## bare monoclinic-phase HfO2 (001) substrate, surface Hf atom (bonded to 6 O, and to O of the adsorbate; 1.1 Å below the adsorbate-free surface's top heavy atom) beside reacted HCOOH (split into CHO2 (on Hf) and H (on O)), surface coverage 0.95 nm⁻²
r2SCAN ΔSCF on r2SCAN+rVV10 geometries results
remark: its lab check passed, but had no case like this; the surface is metastable, as it has a lower form; other products may be lower; less sure for a transition metal in a compound
Hf 4f7/2 binding energy shift relative to the substrate peak: 0.31 eV
ΔBE_initial(Hf 4f7/2) vs. substrate peak: 0.10 eV
Hf 4f7/2 final-state shift vs. the substrate line: 0.21 eV